formula  symmetry  method  volume [Å³ per atom]
MgYPd2  Fm-3m  SCAN+rVV10  19